(10-14) surface of MgCl2, reaction Mg(acnac)2* → Mg vacancy + Mg(acnac)2(g) (acnac = 4-iminopent-2-en-2-olate) at a top Mg atom (originally bonded to 5 Cl), 1.56 nm² supercell; HSE06-D3(BJ)//r2SCAN+rVV10 (remark: not checked against measurements); desorption energy of the etch product: 2.64 eV
(101) surface of ZnF2, reaction Zn(acac)* + F* → Zn vacancy + ZnF(acac)(g) at a top Zn atom (originally bonded to 5 F), 1.32 nm² supercell; rev-vdW-DF2//r2SCAN+rVV10 (remark: not checked against measurements); desorption energy of the etch product: 2.99 eV
fluorinated bixbyite In2O3(111), with 3.4 F per nm², reaction In(dmae)3* → In vacancy + In(dmae)3(g) (dmae = 2-dimethylaminoethoxide) at a top In atom (originally bonded to 3 O and 3 F), 1.78 nm² cell; HSE06-D3(BJ)//r2SCAN+rVV10 (remark: not checked against measurements; a state may be metastable; crowded by its periodic images); desorption energy of the etch product: 6.34 eV
α-AlF3(01-12) at the hexacoordinated surface site, reaction Al(py)2* + 3 F* → Al vacancy + AlF3(py)2(g) (py = pyridine) at a top Al atom (originally bonded to 6 F), 1.92 nm² supercell; rev-vdW-DF2//r2SCAN+rVV10 (remark: not checked against measurements; a state may be metastable); desorption energy of the etch product: 4.46 eV
SnF4(001), reaction SnH2* + 2 F* → Sn vacancy + SnH2F2(g) at a top Sn atom (originally bonded to 6 F), 1.65 nm² cell; rev-vdW-DF2//r2SCAN+rVV10 (remark: not checked against measurements; a state may be metastable); desorption energy of the etch product: 3.28 eV
amorphous GaF3, reaction Ga(Me2amd)2* + F* → Ga vacancy + GaF(Me2amd)2(g) (Me2amd = N,N'-dimethylacetamidinate) at a top Ga atom (originally bonded to 5 F), 1.39 nm² supercell; RPBE//r2SCAN+rVV10 (remark: not checked against measurements; one site of one small amorphous model); desorption energy of the etch product: 0.72 eV
anatase TiO2(101) fluorinated to 10.3 F per nm², reaction Ti(HCOO)2* + 2 F* → Ti vacancy + TiF2(HCOO)2(g) at a top Ti atom (originally bonded to 4 O and 2 F), 1.16 nm² supercell; ωB97M-V//r2SCAN+rVV10 (remark: not checked against measurements); desorption energy of the etch product: 3.52 eV
fluorinated (-111) facet of m-ZrO2 carrying 18.0 F per square nanometre, reaction Zr(OCH3)3* + F* → Zr vacancy + ZrF(OCH3)3(g) at a top Zr atom (originally bonded to 6 F; already out on the surface, 6.4 Å from its lattice site), surface: rebuilt, cell area: 1.33 nm²; r2SCAN+rVV10 (remark: not checked against measurements; includes a rearrangement of the surface; the surface has many rebuilt forms, and lower ones may exist; the surface is metastable, as it has a lower form); desorption energy of the etch product: 3.63 eV